Simulation summary

We ran G0W0 with spin-orbit coupling on Ba2Sn3O8 [C2/m, #12] and found that its theoretical bandgap is 4.43 eV. We ran HSE06 hybrid DFT on KSi2N3 [Cmc21, #36] and found that its theoretical bandgap is 5.07 eV. When Gd12Ta3VO28 [C2/m, #12] is calculated with HSE06 hybrid DFT, the theoretical bandgap is 3.14 eV. When ordered Ba1.5Sr0.5CaWO6 [P1, #1] is calculated with HSE06 hybrid DFT, the theoretical bandgap is 4.43 eV. When B6P [R-3m] is calculated with HSE06 hybrid DFT, the theoretical bandgap is 3.22 eV. Experiment gives it a band gap of 3.3 eV (boron carbide type, 300 K, indirect, E perpendicular to c, optical absorption). We ran HSE06 hybrid DFT on ordered ZnGe0.5Si0.5P2 [I-4, #82] and found that its theoretical bandgap is 1.88 eV. We ran DD-RSH-CAM with spin-orbit coupling on Ba3Sn2O7 [I4/mmm, #139] and found that its theoretical bandgap is 4.84 eV. When Bi15SbO24 [P1, #1] is calculated with r2SCANh, the theoretical bandgap is 3.22 eV. We ran HSEsol on Mg8TiSn7As16 [I-4] and found that its theoretical bandgap is 1.61 eV. We ran HSE06+D3 on TlBiTe2 [R-3m, #166] and found that its theoretical bandgap is 0.52 eV. When Ba2CoSi2O7 [P-421m] is calculated with HSE06 hybrid DFT, the theoretical bandgap is 4.65 eV. We ran HSE06 hybrid DFT on Bi4Ta2O11 [P-1] and found that its theoretical bandgap is 4.10 eV. We ran r2SCAN meta-GGA on Ti27C27H [P3m1, #156] (spin polarisation off) and found that its theoretical bandgap is 0.00 eV. We ran HSE06 hybrid DFT on Ra2Ta2O7 [Cmcm, #63] and found that its theoretical bandgap is 4.52 eV. We ran HSE06 hybrid DFT on TiSn2O6 [P42/mnm] and found that its theoretical bandgap is 3.58 eV. When Zn2Sn3O8 [P63mc, #186] is calculated with HSE06 hybrid DFT, the theoretical bandgap is 3.24 eV.